Calculated properties

[PBEsol] Cl at the coincidence boundary between W (001) and TiN (001), 0.80 nm² of interface per solute atom, surface cell ratio 8:9, relative rotation 45°, residual TiN strain -0.2% / -0.2% (remark: the same calculation in r2SCAN missed its lab check; an idealized interface, with no sites tried inside the TiN; a lower, rearranged form isn't counted): Rice-Wang change in work of separation per solute atom, solute on the W fracture surface (negative if embrittling) = -3.38 eV
[RPBE] grain-boundary B in fcc Au, S11 (113)[11̄0] symmetric tilt boundary, 1 solute atom per 0.71 nm² (remark: only its sign in r2SCAN was checked against measurements): ΔW_sep per solute atom (Rice-Wang), solute at the most stable site of either fracture surface, negative for embrittlement = -0.48 eV